First-principles data

## MgSnO2 in Imma, #74
PBE+D3(BJ) results
formation energy from the elements: -1.8 eV atom⁻¹